Cs₄(CN)I₃(314̄2) (No. 160)
functional: r²SCAN
surface energy γ: 0.13 J/m2

Ta₄Nb₂Fe₇H₃ (No. 155)
functional: r²SCAN
incompressibility: 170 GPa

SrCaTiO₄(210) (No. 129)
functional: r2SCAN+rVV10
surface energy γ: 1.27 J/m2

Mn₄RhAl(001) (No. 38)
functional: r²SCAN
surface energy γ: 1.92 J/m2

TiVO₄(NO₃) (No. 61)
functional: r2SCAN+rVV10
formation energy from the elements: -1.94 eV atom⁻¹

ordered Sr₀.₅Ca₀.₅NdCo₂ (No. 25)
functional: r²SCAN
remark: 4f moments left out; the magnetic order is undecided
magnetization M: 0.80 Bohr magnetons per atom

Sr₂RuO₅ (No. 15)
functional: HSE
largest local moment: 0.96 μB
μ_0M_s: 0.00 T
energy gain of the FM state over the most stable alternative spin configuration: -6 meV per magnetic atom

GaHf₂O₄ (No. 14)
functional: r²SCAN
average volume per atom: 12.7 Å3/atom

Mn3Fe9O16 (Pm)
functional: r2SCAN+U
calculated density: 4.96 g/cm³
ΔE vs. competing phases: 18 meV atom⁻¹

La₅Ru₂Bi (No. 140)
functional: r2SCAN+DMFT at 600 K with a fixed double counting, paramagnetic
paramagnetic DMFT band gap: 0.0 eV
DMFT quasiparticle mass enhancement m*/mb: 1.02
γ per formula unit (DMFT): 15.0 mJ/(mol K²)
largest DMFT instantaneous local moment m_inst along the spin quantisation axis: 1.46 μB
maximum persistent local magnetic moment along one axis in the paramagnetic state (DMFT): 0.00 μB

Ir2WO6 (Pbcn)
functional: B3LYP
computed band-gap energy: 1.89 eV

CuMnSc₂O₅ (No. 187)
functional: r2SCAN+U
average volume per atom: 12.0 Å3/atom

Ni2O3 (R-3c)
functional: r2SCAN+U+rVV10
magnetization M: 0.40 Bohr magnetons per atom

Ba₈Sc₂Cr₄Hf₅V₂As₂O₂₀ (No. 123)
functional: GGA-PBEsol
computed band-gap energy: 0.00 eV

Ti₆MnC₆N (No. 148)
functional: r²SCAN
magnetization M: 0.00 Bohr magnetons per atom

Mo₂AlC MAX phase (No. 194)
functional: r²SCAN
shear modulus G: 128 GPa
E-modulus: 319 GPa